Computed values

Task: estimate the rev-vdW-DF2 result for a (011)-oriented surface of Rh2Si (Pnma) (outer planes as cut: Si2/Rh2/Rh2/Rh2 at depths of 0.0/0.1/1.1/1.4 Å, axes: 5.5 × 3.9 × 7.4 Å) (remark: not checked against measurements).
Answer: surface energy per unit area 2.48 J/m^2

Q: What does PBEsol ΔSCF on r2SCAN geometries give for a W atom (bonded to 14 W at 2.71 to 3.20 Å; 4.4 Å into the electrode from the electrode's outer plane) in a stack of W(110)/a-Al2O3/W(110) (+6.2 O/nm²) (remark: atoms' shifts narrowly missed their lab check; one small model of the interface; the stack has a lower, rebuilt form)?
A: The W 4f7/2 binding energy relative to the Fermi level, calibrated to one measured line is 31.16 eV, the shift in W 4f binding energy from its average over the electrode's interior tungsten atoms is 0.00 eV, the tungsten 4f binding energy shift excluding final-state screening, measured from the average line inside the electrode is 0.00 eV and the core-hole screening contribution to the W 4f binding energy shift from the average line position inside the electrode is 0.00 eV.

Task: estimate the scalar-relativistic Hartree-Fock result for the O–F pair (neutral atoms, isolated) (lowest-energy electronic solution found, head-on encounter, energy as ECM) (remark: not checked against measurements).
Answer: minimum interatomic separation R_min in a collision at 3 eV 1.073 Å, minimum interatomic separation R_min in a collision at 10 eV 0.927 Å, minimum interatomic separation R_min in a collision at 100 eV 0.594 Å, minimum interatomic separation R_min in a collision at 300 eV 0.4321 Å, minimum interatomic separation R_min in a collision at 1000 eV 0.2655 Å and minimum interatomic separation R_min in a collision at 3000 eV 0.1466 Å

Task: estimate the HSE06 on r2SCAN geometries result for a Zn atom (bonded to 4 O; 3.94 Å from the defect) at interstitial H (charge -1; as H on metal; nearest metals In at 1.8 Å, Zn at 2.0 Å, In at 2.2 Å, In at 2.7 Å and Zn at 2.8 Å) in glassy InGaZnO4 (remark: such values missed their lab check; a learned potential made the glass; usually not the lowest form at this charge).
Answer: ⁶⁷Zn NMR quadrupolar coupling parameter C_Q -30.3 MHz

Q: What does r2SCAN give for Y-doped monoclinic Hf0.5Zr0.5O2 (P21/c) with Y on 18.8% of cation sites and charge-compensating vacancies on 4.69% of O sites (fully relaxed, single Hf13Zr13Y6O61 SQS) (remark: not checked against measurements)?
A: The tr(ε∞)/3 is 4.46.

Q: What does r2SCAN+rVV10 give for Ta single atom + V_Se(top) + V_Se(bottom), same column, in free-standing 1H-MoSe2 monolayer (at its final position after adsorption)?
A: The net atomic charge of Ta from Bader analysis is 0.77 e, the Hirshfeld atomic spin moment, Ta is 0.01 μ_B, the total spin magnetic moment is 1 μ_B, the shortest Ta–Mo distance d_min is 2.50 Å and the shortest Ta–Se distance d_min is 2.92 Å.

Task: estimate the B2GP-PLYP-D3(BJ)//ωB97X-D3(BJ) result for gaseous NiCpF (name: (cyclopentadienyl)fluoronickel) (remark: not checked against measurements; the double hybrid and the other functionals disagree).
Answer: EA_adiab 1.83 eV

Q: What does r2SCAN give for a free-standing 3.13 nm thick (001) film of MoSi2 (I4/mmm) (24 atomic layers, both faces Si-terminated and cut 1.29 Å above the next Mo layer, 300 K, current along [010], by projection on atomic spheres)?
A: The proportion of the total ballistic conductance G_bal in atomic plane 7 from the top (a plane of silicon) is 0.5 %, the proportion of the total ballistic conductance G_bal in atomic plane 8 from the top (a plane of molybdenum) is 7.0 %, the proportion of the total ballistic conductance G_bal in atomic plane 9 from the top (a plane of silicon) is 0.5 %, the proportion of the total ballistic conductance G_bal in atomic plane 10 from the top (a plane of silicon) is 0.6 %, the proportion of the total ballistic conductance G_bal in atomic plane 11 from the top (a plane of molybdenum) is 6.9 % and the proportion of the total ballistic conductance G_bal in atomic plane 12 from the top (a plane of silicon) is 0.6 %.

Q: What does r2SCAN give for an O atom (bonded to 2 In and 1 Ga; 3.11 Å from the defect) at interstitial H (charge -1; as a hydroxyl; nearest metals In at 2.3 Å, In at 2.4 Å, In at 2.4 Å, In at 2.8 Å and In at 2.9 Å) in amorphous In-Ga-Zn oxide (In:Ga:Zn = 3:1:2) (remark: not checked against measurements; a learned potential made the glass; it may ionize in a larger cell; metals trap two of the electrons, and in HSE06 such forms are almost never as stable as charge +1; without the cell's charged background, about 0.2 eV higher per unit of positive charge; with the core hole its sign may differ)?
A: The O 1s BE shift (initial state only) vs. mean O BE of the defect-free film is -0.66 eV and the O 1s binding energy shift without final-state effects, relative to the same atom in the absence of the defect is -0.05 eV.

Q: What does rev-vdW-DF2 give for the band of the bend of NH bonded to two Si (mixed with the antisymmetric Si-N stretch of NH bonded to two Si; 6 modes per cell) on β-Si3N4(10-10) with NH2 and NH coverages of 4.5 and 4.5 nm⁻² (in-plane cell area of 1.3 nm²) (remark: such values missed their lab check in r2SCAN+rVV10)?
A: The intensity-weighted band center in the harmonic approximation is 1141 cm^-1.

Task: estimate the r2SCAN-D4//ωB97X-D3(BJ) result for the gas-phase DEA reaction CHF2Cl + e⁻ → CHFCl⁻ + F (remark: not checked against measurements).
Answer: 0 K thermochemical threshold energy 3.97 eV

Q: What does r2SCAN give for a free-standing 0.73 nm thick (111) film of Mo (Im-3m) (8 atomic layers, with 5.8 F atoms/nm² adsorbed in an ordered layer on the top face) (remark: this method missed its lab check on elements' work functions)?
A: The work function Φ averaged over both faces is 4.32 eV.

Q: What does ωB97X-D3(BJ) give for gaseous VO(OH)⁺ (doublet, cation of: hydroxooxovanadium)?
A: The Hirshfeld charge q(V) is 1.18 e, the Hirshfeld charge of the monatomic O ligand on the V center is -0.17 e, the hydroxo ligand Hirshfeld charge q(OH) is -0.01 e, the Hirshfeld spin population ρ_spin(V) is 1.03, the Hirshfeld ρs of the terminal O at the central V is -0.09 and the Hirshfeld spin on the coordinated OH group is 0.05.

Task: estimate the LDA on r2SCAN+rVV10 geometries result for polar orthorhombic Pca2₁ ZrO2 with an O vacancy at the 180° domain wall on (100) (tetragonal mode in phase across the wall, in-register polar layers, 0 charge state, defect position (0.25, 0.75, 0.25) in nonpolar parent cell units, O site of coordination number 3, one defect every 51 Å² of wall) (remark: not checked against measurements; the wall slides freely from some places; the fixed cell favours places midway through a step).
Answer: domain-wall binding energy of the defect (positive = bound) 0.140 eV

Q: What does r2SCAN+rVV10 give for t-phase HfO2 (space group P42/nmc) with 3.12 cation% Lu and 3.12 cation% Ta (fully relaxed, single Hf30LuTaO64 SQS)?
A: The average effective coordination number of O is 3.3 and the mean bond length around O is 2.132 Å.

Task: estimate the transition-state theory on rev-vdW-DF2//r2SCAN+rVV10 (no better than guessing on published processes) result for the initial uptake of bis(cyclopentadienyl)dimethylhafnium with no inhibitor on bare Cu(111) versus AlN(0001), with NH2 on three in four of the top Al atoms and NH3 on the rest (gas-phase precursor at a pressure of 10 Pa) (remark: this method missed its lab check on sticking probabilities; first steps on ideal surfaces, not a film's selectivity; the limits are for a further step that takes 1 s or no time; this approach missed its lab check on selectivity; uptake on AlN is rough; uptake on Cu(111) may be too high).
Answer: lower bound on log10(r_uptake on Cu(111) / r_uptake on AlN) at 150 °C 12.4, lower bound on log10(r_uptake on Cu(111) / r_uptake on AlN) at 250 °C 9.7, lower bound on log10(r_uptake on Cu(111) / r_uptake on AlN) at 350 °C 8.1, upper limit of the log10 uptake-rate ratio Cu(111)/AlN at 150 °C 18.1, upper limit of the log10 uptake-rate ratio Cu(111)/AlN at 250 °C 14.5 and upper limit of the log10 uptake-rate ratio Cu(111)/AlN at 350 °C 12.1

Task: estimate the HSE06 (partly with r2SCAN force constants) + T-matrix and Boltzmann transport result for a C atom occupying a Be lattice site in wurtzite BeO (q = -4, C relaxed off-site to a vacancy–interstitial-like geometry, no electron–phonon scattering, defect density 1e20 cm⁻³, isotropic average) (remark: the same calculation in r2SCAN missed its lab check on dopants that give free carriers; the defect's scattering is probably a little low).
Answer: phonon thermal conductivity at 300 K with mean free paths limited to 20 nm by boundary scattering 31.7 W/(m K), phonon thermal conductivity at 300 K with mean free paths limited to 100 nm by boundary scattering 52.3 W/(m K) and phonon thermal conductivity at 300 K with mean free paths limited to 1000 nm by boundary scattering 72.7 W/(m K)

Task: estimate the harmonic transition-state theory on rev-vdW-DF2 result for the reaction Rh(Cp)* → Rh* + (Cp)* on Si-terminated MnP-type RhSi(011) (axes b < a < c) (remark: this method missed its lab check on barriers; DFT didn't follow the whole path).
Answer: log10(kf/s⁻¹) at 200 °C -7.0, log10(kf/s⁻¹) at 300 °C -3.6, log10(kf/s⁻¹) at 400 °C -1.3 and log10 of the reverse rate constant in s⁻¹ at 300 °C, per site at unit coverages 7.2

Task: estimate the HSE06 result for substitutional O in Ge (spin magnetic moments of 0 and 1 μB in charge states 0 and -1, respectively) (remark: it has rearranged away from the named sites; such values missed their lab check).
Answer: ΔE_rel at q = 0, initial geometry q = -1 0.11 eV, HR factor, q = 0, starting at the q = -1 geometry 9.9, 1D effective phonon energy ħΩ, charge 0, 0/-1 CCD 11 meV, ΔE_rel at q = -1, initial geometry q = 0 0.11 eV, HR factor, q = -1, starting at the q = 0 geometry 10 and 1D effective phonon energy ħΩ, charge -1, 0/-1 CCD 11 meV

Q: What does harmonic transition-state theory on rev-vdW-DF2 give for the reaction Al(Me-amd)Cl2* → AlCl2* + Me-amd* on Al-terminated RuAl(100) (Me-amd: N,N'-dimethylacetamidinate) (remark: this method missed its lab check on barriers)?
A: The log10(kf/s⁻¹) at 200 °C is -1.4, the log10(kf/s⁻¹) at 300 °C is 1.3, the log10(kf/s⁻¹) at 400 °C is 3.2, the log10 of the reverse rate constant in s⁻¹ at 300 °C, per site at unit coverages is 4.0 and the log10 of the reaction probability per gas-surface collision at 300 °C is 0.0.

Task: estimate the PBE0-D3(BJ)//ωB97X-D3(BJ) result for gaseous CoO(OH)⁺ (quartet, cation of: hydroxooxocobalt) (remark: the doublet is spin-contaminated, so the true gap may differ much; a ground state's spin is unsure).
Answer: ΔE_elec (doublet − quartet) 0.45 eV

Task: estimate the r2SCAN+rVV10 result for tricarbonyl(1,3-cyclohexadiene)ruthenium adsorbed on bare Ru(0001) (coverage 0.99 per nm², reacted: split into RuC8H8O2 (on Ru) and CO (on Ru), 1 Ru-C bond opened) (remark: this method missed its lab check; other products may be lower).
Answer: energy change on reactive adsorption of the gas-phase molecule (negative if exothermic) -4.82 eV

Q: What does transition-state theory on rev-vdW-DF2//r2SCAN+rVV10 give for the reaction SiCl4(g) + H* → SiCl3* + HCl(g) (exchange with a surface group; the two bonds swap partners) at a surface Si atom at a step's edge on hydrogen-terminated Si(001)-2×1 surface with SB steps in the non-rebonded configuration (A = 4.73 nm² per surface cell) (remark: not checked against measurements)?
A: The log10(rate/s⁻¹) per free site from the gas at 1 Torr, 400 °C is -13.9, the log10(rate/s⁻¹) per free site from the gas at 1 Torr, 600 °C is -10.1, the log10(rate/s⁻¹) per free site from the gas at 1 Torr, 800 °C is -7.7, the log10(rate/s⁻¹) per free site from the gas at 1 Torr, 1000 °C is -6.1, the lg(k/s⁻¹), adsorbed state → TS, at 400 °C is -5.1 and the lg(k/s⁻¹), adsorbed state → TS, at 600 °C is -1.0.

Q: What does rev-vdW-DF2 give for CH3C adsorbed on Ir(211) (in-plane cell area 1.09 nm²) (remark: a forced packing, past saturation)?
A: The ΔEf per adsorbate at 12.8 nm^-2 vs. CH4(g) and H2(g), mean is 2.10 eV.

Task: estimate the r2SCAN result for ZrO2, polar orthorhombic Pca21 structure, O sublattice 3.12% vacant with no charge compensation (unclamped Zr32O62 supercell, homogeneous polarization inversion that interconverts the polar and nonpolar layers) (remark: not checked against measurements; an electronic state is unsure).
Answer: energy difference between the reversed and initial states at fixed dopant positions 13.9 meV per formula unit and half the switched polarization along c 52.8 μC/cm2

Q: What does RPBE//r2SCAN+rVV10 give for the reaction 1/2 I2(g) → I(surface) on initially bare Cu(111), after adsorbing 9.1 I per nm² (0.66 nm² cell) (remark: r2SCAN+rVV10 missed its lab check; a rebuilt layer, which a real surface needn't reach)?
A: The integral reaction energy at this coverage, averaged from zero coverage is -0.67 eV and the average reaction energy from 6.1 per nm² to this coverage is 0.21 eV.

Q: What does ωB97M-V//r2SCAN+rVV10 give for AlCl3 on the AlN(0001) surface with three F atoms per four top-layer Al (intact molecule, surface coverage 1.00 nm^-2) (remark: not checked against measurements; partly dissociated, with a bond stretched by over 18%; the slab has an unscreened polarization field; counts from the monomer, though the vapour can be largely dimers; at best metastable, as a reacted form is lower in r2SCAN+rVV10; a bond of the surface opens)?
A: The energy of adsorption, negative when adsorption is favorable is -3.66 eV.

Q: What does scalar-relativistic r2SCAN give for an isolated pair of neutral Mo and Hf atoms (lowest electronic state found, positive if the Hf end is positive)?
A: The dipole moment at R = 0.35 Å is -1.04 D, the dipole moment at R = 0.4 Å is 0.05 D, the dipole moment at R = 0.45 Å is -5.20 D, the dipole moment at R = 0.5 Å is -1.76 D, the dipole moment at R = 0.6 Å is 0.50 D and the dipole moment at R = 0.7 Å is 0.55 D.

Q: What does PBE0-D3(BJ) give for the gas-phase reaction BCl2(NSi2H6) → BCl2 + NSi2H6 (NSi2H6: disilylamido)?
A: The B-N bond length to the leaving ligand in the reactant is 1.401 Å, the total Wiberg-Mayer bond index to the leaving ligand is 1.27, the relaxed stretching force constant of the bond being broken is 593 N/m, the Q_Bader(L), L = leaving ligand, reactant geometry is -0.71 e and the electronic dissociation energy to unrelaxed fragments is 588 kJ/mol.

Task: estimate the PBEsol result for polar orthorhombic (Pca21) Hf0.5Zr0.5O2 with Ca on 3.12% of the cation sites and compensating vacancies on 1.56% of the O sites ((111) film at +1% biaxial strain, one quasi-random Zr16Hf15CaO63 cell, single domain, axis 1 the long one and 3 along the polarization as counted from fluorite) (remark: not checked against measurements).
Answer: d33,f (clamped film, out-of-plane) -1.20 pm/V

Task: estimate the HSE06-D3(BJ)//r2SCAN+rVV10 result for the reaction Ag* + Cl* + CF3COOH(g) → Ag vacancy + Ag(CF3COO)(g) + HCl(g) at a top Ag atom (originally bonded to 4 Cl) on AgCl(100) (1.81 nm² cell) (remark: r2SCAN+rVV10 missed its lab check on which materials etch; the whole slab distorted, so it may not be the real surface).
Answer: overall reaction energy per atom removed 3.42 eV

Q: What does a collision-limit estimate on ωB97M-V//PBE0-D3(BJ) give for the gas-phase reaction Ge(nBu)Cl3 → GeCl3 + nBu (remark: not checked against measurements)?
A: The log10 of an upper bound on the high-pressure rate constant in s⁻¹ at 200 °C is -15.0, the log10 of an upper bound on the high-pressure rate constant in s⁻¹ at 300 °C is -8.8 and the log10 of an upper bound on the high-pressure rate constant in s⁻¹ at 400 °C is -4.4.